DFT results

HSE06 hybrid DFT gives As1 Ga7 N2 P4 (No. 8) a computed E_gap (HOMO-LUMO) of 0.000 eV.
revM06 gives substitutional S on the P site (site 4 of 6) in beta-OsP4 (No. 2) (1 in 36) a computed E_gap (HOMO-LUMO) of 2.490 eV, a M_tot per cell of 1 μB and a max. atomic spin moment m_s of 0.263 μB.
DFT (PBEsol) predicts that substitutional Ge on the Pb site in pyrite-type PbO2 (No. 205) (6.25% Ge) has a computed E_gap (HOMO-LUMO) of 0.000 eV.
HSE06 hybrid DFT predicts that substitutional Zn on the Au site in cesium gold iodide Cs3Au2I (No. 123) (12.5% Zn) has a computed E_gap (HOMO-LUMO) of 0.000 eV.
OFR2 gives a neutral vacant O site (site 1 of 6) in tantalum niobium vanadium oxide Ta2NbVO10 (No. 38) (28-atom cell) a computed E_gap (HOMO-LUMO) of 0.154 eV.
HSE06 hybrid DFT predicts that substitutional C on the N site (site 2 of 8) in ordered Sc0.5In0.5N (No. 160) (1 in 24) has a computed E_gap (HOMO-LUMO) of 0.000 eV.
DFT-LDA predicts that a neutral P antisite on the In site (site 2 of 3) in ordered In0.875Ga0.125P (No. 42) (32-atom cell) has a computed E_gap (HOMO-LUMO) of 0.025 eV.
DFT (PBEsol) predicts that substitutional Hg on the In site (site 3 of 3) in indium aluminum arsenide In2AlAs3 (No. 5) (25% Hg) has a computed E_gap (HOMO-LUMO) of 0.000 eV.
r2SCAN+rVV10 gives W substituting for As in Ge2As2Te5 (P-3m1) (1 in 8) a computed E_gap (HOMO-LUMO) of 0.099 eV.
LAK predicts that substitutional Au on the Al site in Ti3Al intermetallic (No. 194) (1 in 6) has a computed E_gap (HOMO-LUMO) of 0.000 eV.
SCAN gives In substituting for Al (next to 1 N) in Ga2AlNP2 (P3m1) (16.7% In) a computed E_gap (HOMO-LUMO) of 0.000 eV.
PBE0-1/3 predicts that substitutional C on the O site (3-fold site) in M'-GdTaO4 (6.25% C) has a computed E_gap (HOMO-LUMO) of 3.961 eV, a M_tot per cell of 30 μB and a max. atomic spin moment m_s of 6.974 μB.
HSE06 hybrid DFT gives substitutional Ru on the Pd site in pyrite-type PdN2 (1 in 16) a computed E_gap (HOMO-LUMO) of 0.000 eV.
HSE06 hybrid DFT gives a neutral Ge vacancy (site 2 of 9) in SnGe9Si6 (R3m) (48-atom cell) a computed E_gap (HOMO-LUMO) of 0.000 eV.
r2SCANh gives Cu1 O3 Si1 (No. 51) (remark: not the ground state) a computed E_gap (HOMO-LUMO) of 2.905 eV and a max. atomic spin moment m_s of 0.732 μB.
DFT (PBEsol) gives a neutral H interstitial in Ag2GaAlO4 (I-4) (32-atom cell) a computed E_gap (HOMO-LUMO) of 0.000 eV.
HSE06 hybrid DFT predicts that MgNbRuIr intermetallic (No. 216) has a computed E_gap (HOMO-LUMO) of 0.069 eV.
HSE06 hybrid DFT predicts that substitutional Zn on the Ag site in ordered Ba0.5Ca0.5AgAs (No. 164) (25% Zn) has a computed E_gap (HOMO-LUMO) of 0.000 eV.
DFT-LDA predicts that CdSn3Se4 (R-3m) has a computed E_gap (HOMO-LUMO) of 0.057 eV.
HSE06 hybrid DFT predicts that a neutral P antisite on the Sb site (site 6 of 6) in ordered In0.5Ga0.5P0.25Sb0.75 (No. 8) (48-atom cell) has a computed E_gap (HOMO-LUMO) of 0.000 eV.
HSE06 hybrid DFT predicts that substitutional Ru on the vanadium site in barium vanadium oxide Ba3V2O8 (No. 166) (1 in 8) has a computed E_gap (HOMO-LUMO) of 1.799 eV, a M_tot per cell of 1 μB and a max. atomic spin moment m_s of 0.632 μB.
r2SCAN meta-GGA predicts that substitutional Ga on the Zn site in zinc oxide ZnO2 (No. 205) (1 in 16) has a computed E_gap (HOMO-LUMO) of 0.000 eV.
HSE06 hybrid DFT predicts that substitutional S on the Te site (3-fold site) in Sb4 Te3 (No. 166) (16.7% S) has a computed E_gap (HOMO-LUMO) of 0.085 eV.
DD-PBE0 gives substitutional O on the F site in Cl2 Cs1 F1 Hg1 (No. 11) (1 in 6) a computed E_gap (HOMO-LUMO) of 4.746 eV, a M_tot per cell of 1 μB and a max. atomic spin moment m_s of 0.774 μB.